TaBiRa2O6 [R-3]
functional: DFT-r2SCAN
hole effective mass in the ab plane: 0.40 m0
m_h* (∥ c): 0.41 m0

AlZnCu2Ca [Imm2]
functional: DFT-r2SCAN
interband ε_2 at 3 eV: 5.0
interband ε_2 at 5 eV: 4.7

Mg2MnPt3 [Cmmm]
functional: DFT-r2SCAN
Mn 3d projected DOS at the Fermi level (states/eV per Mn atom): 0.18
Pt 5d projected DOS at the Fermi level (states/eV per Pt atom): 0.12

Ga2VTa8 [C2/m]
functional: DFT-r2SCAN
mean atomic volume: 17.1 Å3/atom

Ru5FeV4 [P4/mmm]
functional: DFT-r2SCAN
avg. Bader charge (V): 1.13 e
avg. Bader charge (Fe): 0.49 e
avg. Bader charge (Ru): -1.01 e

ZrPd2Si [Cmcm]
functional: DFT-r2SCAN
heat of formation: -0.87 eV per atom

InZnAg4 [C2/m]
functional: DFT-r2SCAN
5p orbital population per In atom (occupied states): 2.9
occupied In 5p band centre relative to E_F: -3.32 eV

C13H9N5O5Zn [C2/c]
functional: r2SCAN+rVV10
average Bader volume per Zn atom: 9.1 Å^3
average Bader volume per C atom: 9.4 Å^3
average Bader volume per O atom: 14.7 Å^3
average Bader volume per N atom: 10.6 Å^3
average Bader volume per H atom: 5.6 Å^3

KZn2AsH2 [P21/m]
functional: DFT-HSE06
computed E_g^dir: 2.89 eV
computed fundamental gap including spin–orbit effects: 2.71 eV

Sn2InMnSe5 [Cmc21]
functional: r2SCAN+rVV10
occupied Sn 5s band centre relative to E_F: -5.82 eV
5p orbital population per Sn atom (occupied states): 1.8
4p orbital population per Se atom (occupied states): 4.6
occupied Se 4p band centre relative to E_F: -2.86 eV

SrP4 [P21/c]
functional: r2SCAN+rVV10
avg. Bader charge (Sr): 1.50 e
avg. Bader charge (P): -0.37 e

AuVO4 [Cc]
functional: r2SCAN+rVV10
bulk/shear modulus ratio: 2.37
v_l: 2.93 km s⁻¹
S-wave velocity V_S: 1.52 km s⁻¹
Debye sound velocity v_D: 1.70 km s⁻¹
θ_Debye: 206 K
κ_min: 0.55 W/(m K)

Pb2P2O7 [P-1]
functional: r2SCAN shifted to the HSE06 gap
lowest photon energy with direct absorption coefficient α_dir ≥ 1 μm⁻¹: 5.41 eV
computed onset energy in excess of the band gap E_g: 0.32 eV
lowest photon energy with direct absorption coefficient α_dir ≥ 10 μm⁻¹: 5.90 eV
absorption coefficient at 589 nm from direct transitions: 0.00 per μm
photovoltaic efficiency limit of a 0.5 μm film from direct optical transitions: 0.0 %

antiperovskite InNi3N
functional: DFT-r2SCAN
elastic constant C11: 320 GPa
elastic constant C12: 144 GPa
elastic constant C44: 63.4 GPa

AgInH2P2O8 [P21/c]
functional: DFT-HSE06
computed E_gap: 4.44 eV

RbSc(SO4)2 [P-3m1]
functional: r2SCAN shifted to the HSE06 gap
long-wavelength refractive index: 1.57
high-frequency dielectric constant: 2.45
optical constant n at 589 nm: 1.58
optical birefringence (λ → ∞): 0.007
birefringence (λ = 589 nm): 0.007
constringence: 57
experiment: RbSc(SO4)2 (phase not stated): refractive index 1.55 (single crystal, at 589 nm, greatest principal value)